Computed values

Compound; Symmetry; Functional; Volume [Å^3/atom]
Ti2Ni2Sn; No. 136; DFT-r2SCAN; 14.7
Ge5Si; P21; PET-OMAD-S (machine-learned potential); 19.7